DFT results

With MS0, we obtain for the (100) face of tetragonal AlCuPd2 (I4/mmm) (film thickness 12.0 Å) (remark: doubtful: it includes the strain energy of another functional's geometry) a surface energy of 1.79 J/m².
Calculations on hexagonal Cd2Th (P6/mmm) with HSE06 (remark: doubtful: it includes the strain energy of another functional's geometry) yield a formation energy of -0.22 eV per atom.
Calculations on the Mn(Al) defect in H-phase AlCTi2 (25% Mn-doped) with PBEsol yield a density of states within about 0.4 eV of the Fermi level of 0.505 states/eV per atom, a spin polarisation near the Fermi level of -0.77 %, a net spin moment of the cell of 2.563 μB and a largest spin moment on one atom of 3.005 μB.
Calculations on Cd substituting for Ag in Zr5AgSn3 (P63/mcm) (1 in 4) with r²SCAN yield a lattice constant a of 8.740 Å, a lattice constant c of 5.936 Å, a mean distance from the doped site to its 8 nearest neighbours of 2.928 Å and a change in volume per atom of 0.299 %.